First-principles data

Task: estimate the r2SCAN result for C15 TaCr$_2$.
Answer: states at the Fermi level per eV per atom of its element (Ta 5d) 0.54 and states at the Fermi level per eV per atom of its element (Cr 3d) 0.88

Task: estimate the r2SCAN result for tetragonal Co2 Mo1 Zn1 (space group P4/mmm).
Answer: states at the Fermi level per eV per atom of its element (Mo 4d) 0.59, states at the Fermi level per eV per atom of its element (Co 3d) 0.52 and states at the Fermi level per eV per atom of its element (Zn 3d) 0.018

Task: estimate the r2SCAN result for La2PdPt (space group Amm2).
Answer: states at the Fermi level per eV per atom of its element (La 5d) 0.91, states at the Fermi level per eV per atom of its element (La 4f) 0.094, states at the Fermi level per eV per atom of its element (Pd 4d) 0.095 and states at the Fermi level per eV per atom of its element (Pt 5d) 0.12

Task: estimate the r²SCAN+U result for monoclinic O2 Te1 V1 (space group C2/m).
Answer: states at the Fermi level per eV per atom of its element (V 3d) 0.51, states at the Fermi level per eV per atom of its element (O 2p) 0.055, states at the Fermi level per eV per atom of its element (Te 5s) 0.023 and states at the Fermi level per eV per atom of its element (Te 5p) 0.54